Simulation summary

At the r2SCAN meta-GGA level, a neutral Ni vacancy in Ni2Zr3S6 [R3] shows a change in total cell magnetization due to one vacancy of 0.00 Bohr magnetons.